Calculated properties

## GaTeCl (Pnnm, #58), silicon incorporated on the gallium sublattice
r2SCAN+rVV10 with HSE06 band edges results
photoluminescence linewidth at 300 K for recombination of a valence-band hole with the defect in charge state 0: 0.45 eV

## AlGaAg2Te4 (I-4, #82), (110) surface, outermost layer Te, subsurface AgAl and, on the other side, outermost layer Te, subsurface AgGa
r2SCAN+rVV10 results
mean surface energy γ: 0.42 J m-2
directionally averaged mean tensile surface stress f: 0.7 N/m

## NbOCl2 (C2, #5)
r2SCAN+rVV10 results
layer height h from lowest to highest nucleus: 3.90 Å
center-to-center distance between adjacent layers in the bulk: 6.21 Å
shortest interlayer contact distance d_min: 3.50 Å

## SmCs3P2S8 (P21/c, #14), (001) surface, outermost layer Cs, subsurface S, from the bulk band edges
r2SCAN+rVV10 results
remark: 4f levels left out
conduction band minimum below the vacuum level: 1.72 eV

## ordered Mg0.25Cd0.75Te (P-43m, #215), (110) surface, outermost layer Cd2Te2, subsurface MgCdTe2 and, on the other side, outermost layer MgCdTe2, subsurface Cd2Te2
r2SCAN+rVV10 results
mean surface energy γ: 0.40 J m-2
directionally averaged mean tensile surface stress f: 0.3 N/m

## CaBa2C6O6N6 (R-3, #148), barium-on-calcium antisite defect
r2SCAN with HSE06 band edges results
transition level ε(0/+1) measured from the VBM: 0.92 eV
transition level ε(0/+1) measured down from the CBM: 5.11 eV

## tetragonal PbTeO3, fluorine incorporated on the oxygen sublattice, Wyckoff site 4a, x = 0.12, y = 0.48, z = 0.6
r2SCAN with HSE06 band edges results
transition level ε(-1/+1) measured from the VBM: 2.97 eV
transition level ε(-1/+1) measured down from the CBM: 0.85 eV

## Sr6YAl(BO3)6 (R-3), Si on Al's site, in the growth that favours it most
r2SCAN with HSE06 band edges results
energy of formation for net charge +1 with the electron chemical potential at the VBM: -3.01 eV
energy of formation for net charge 0 with the electron chemical potential at the VBM: 3.00 eV
energy of formation for net charge -1 with the electron chemical potential at the VBM: 7.74 eV

## Sr2P6O17 (P21, #4), (001) surface, outermost layer O, subsurface PO3 (out of PO4), a half layer of P, O (out of PO4) and Sr, from the bulk band edges
HSE06 results
VBM depth below vacuum: 8.83 eV

## Magnéli phase V8O15, (001) surface, outermost layer O, subsurface V2O, O and O
r2SCAN results
work function Φ: 4.42 eV

## SrBa2O3 (Fddd, #70), (010) surface, outermost layer SrBa2O3, subsurface SrBa2O3, from the bulk band edges
r2SCAN results
VBM depth below vacuum: 3.48 eV

## C8H12O4 (P-1, #2), C–O exchange defect, charge: 0
r2SCAN+rVV10 results
remark: ends as another defect, in which an exchanged atom lies far from the site that it was given
site-exchange energy for two neighboring atoms: 0.94 eV

## ZrHoSb (I4/mmm, #139), (101) surface, outermost layer a half layer of Zr, subsurface Ho
r2SCAN+rVV10 results
outward shift δz of outer Zr atoms with respect to mid-slab: -0.18 Å

## rocksalt MgO, boron incorporated on the magnesium sublattice
r2SCAN with HSE06 band edges results
N_unpaired (q = +1): 0.00
N_unpaired (q = 0): 1
N_unpaired (q = -1): 0.00

## Ga2BaO4 (P6322, #182), (0001) surface, outermost layer Ga, subsurface 3 O, from the bulk band edges
HSE06 results
VBM depth below vacuum: 7.38 eV

## Cd3Hg2SeS4 (I-4m2, #119), (001) surface, outermost layer a half layer of Hg, subsurface S and, on the other side, outermost layer a half layer of Hg, subsurface Se
r2SCAN+rVV10 results
mean surface energy γ: 0.28 J m-2
directionally averaged mean tensile surface stress f: 0.2 N/m